Computed values

Tb<sub>5</sub>Sb<sub>3</sub> (No. 193); r2SCAN+rVV10 (remark: 4f levels left out); states at Fermi level with spin-orbit coupling: 0.68 per eV per atom
Bi<sub>2</sub>Au<sub>6</sub>Sr (No. 71); r²SCAN; field gradient Vzz (Sr): 4.64 ×10²¹ V/m²; field gradient's asymmetry (Sr): 0.94; quadrupole coupling size (Sr): 34.2 MHz; highest NQR line (Sr): 5.27 MHz; field gradient Vzz (Bi): 39.2 ×10²¹ V/m²; field gradient's asymmetry (Bi): 0.75
TlAu<sub>2</sub>Fr<sub>2</sub> (No. 15); r²SCAN; plasma frequency: 1.69 eV; rms Fermi velocity: 3.62 ×10⁵ m/s; resistivity times mean free path: 66.3 ×10⁻¹⁶ Ω m²; lowest plasma frequency: 1.52 eV; highest plasma frequency: 1.94 eV; resistivity times mean free path along best axis: 50.6 ×10⁻¹⁶ Ω m²
Mg2MnO2(BO3) (Pbam); r2SCAN+U; largest spin moment within a sphere: 3.34 μB; best other order less best altermagnet: -38 meV per magnetic atom
RhMnRbAs<sub>2</sub> (No. 119); r²SCAN; volume: 22.8 Å³/atom
ordered Rb<sub>0.5</sub>K<sub>0.5</sub>CdBr<sub>3</sub> (No. 15); r2SCAN+rVV10; calculated least direct gap: 3.16 eV
InZn<sub>2</sub>Pt<sub>9</sub> (No. 123); r²SCAN; shear modulus: 71.8 GPa; Young's modulus: 195 GPa; Poisson ratio: 0.36; density: 18.2 g/cm³; hydrostatic bulk modulus: 230 GPa; universal anisotropy index: 0.62
Ag<sub>2</sub>SiAs<sub>2</sub> (No. 122); r²SCAN; hole mass (in the ab plane): 0.36 m_e; hole mass (along c): 0.063 m_e
BeKAs (No. 62); r2SCAN shifted to the HSE06 gap; calculated onset above band gap: 0.55 eV; onset of direct absorption at 10 per μm: 2.99 eV; direct absorption at 589 nm: 0.00 per μm; efficiency of an ideal solar cell 0.5 μm thick by direct absorption: 8.5 %
BaLa2Cu6 (P6/mmm); r²SCAN; interband ε2 (0.5 eV): 55; interband ε2 (0.75 eV): 39; interband ε2 (1 eV): 37; interband ε2 (1.25 eV): 33; interband ε2 (1.5 eV): 19; interband ε2 (2 eV): 8.3
TaMnCu<sub>6</sub>Se<sub>8</sub> (No. 216); r2SCAN + spin-orbit coupling; magnetic anisotropy constant: 0.0071 MJ/m³; magnetic anisotropy energy: 0.016 meV per magnetic atom
RaGa2Po4 (I422); r2SCAN+rVV10; field gradient Vzz (Po): -85.8 ×10²¹ V/m²; field gradient's asymmetry (Po): 0.23
InBa<sub>2</sub>AsO (No. 11); r2SCAN+rVV10; elastic constant (C46): -5.1 GPa
ZnZr4N2S (P-6m2); r²SCAN; mean Bader basin volume (Zn): 23.9 Å³; mean Bader basin volume (Zr): 13.7 Å³; mean Bader basin volume (N): 12.7 Å³; mean Bader basin volume (S): 20.3 Å³
AlPt<sub>2</sub>YSi (No. 129); r²SCAN; nearest neighbours (Pt–Si): 2.34 Å; nearest neighbours (Pt–Al): 2.53 Å; nearest neighbours (Y–Pt): 3.15 Å
Ir<sub>2</sub>ScY<sub>2</sub> (No. 12); r²SCAN; states at the Fermi level: 0.49 per eV per atom
In<sub>4</sub>AuAg (No. 123); r²SCAN; calculated band gap: 0.00 eV
MnBaCl<sub>6</sub> (No. 15); r2SCAN+U+rVV10; nearest neighbours (Mn–Cl): 2.28 Å; nearest neighbours (Ba–Cl): 3.16 Å
AlZr<sub>6</sub>Sb<sub>2</sub> (No. 189); r²SCAN; nearest neighbours (Zr–Al): 2.73 Å; nearest neighbours (Zr–Sb): 2.94 Å
C<sub>14</sub>H<sub>19</sub>BF<sub>2</sub>O<sub>3</sub> (No. 2); r2SCAN+rVV10 shifted to the HSE06 gap; refractive index at long wavelengths: 1.64; electronic permittivity: 2.70; refractive index at 589 nm: 1.67; birefringence at long wavelengths: 0.149; birefringence at 589 nm: 0.179; Abbe number: 36
Cu<sub>4</sub>SrSi<sub>2</sub> (No. 65); r²SCAN; plasma frequency: 6.09 eV; rms Fermi velocity: 7.95 ×10⁵ m/s; resistivity times mean free path: 11.0 ×10⁻¹⁶ Ω m²; lowest plasma frequency: 5.73 eV; highest plasma frequency: 6.48 eV; resistivity times mean free path along best axis: 10.5 ×10⁻¹⁶ Ω m²
Mn<sub>2</sub>BaSi<sub>2</sub>O<sub>7</sub> (No. 15); r2SCAN+U; nearest neighbours (Si–O): 1.61 Å; nearest neighbours (Mn–O): 2.03 Å; nearest neighbours (Ba–O): 2.70 Å
AgYSi<sub>2</sub> (No. 63); r²SCAN; field gradient Vzz (Y): -0.82 ×10²¹ V/m²; field gradient's asymmetry (Y): 0.36; field gradient Vzz (Ag): -2.75 ×10²¹ V/m²; field gradient's asymmetry (Ag): 0.47
C7H17Br2MnNO4 (P21); r2SCAN+rVV10; mean Bader basin volume (N): 10.4 Å³; mean Bader basin volume (H): 5.6 Å³; mean Bader basin volume (Mn): 10.7 Å³; mean Bader basin volume (C): 8.0 Å³; mean Bader basin volume (O): 14.4 Å³; mean Bader basin volume (Br): 38.6 Å³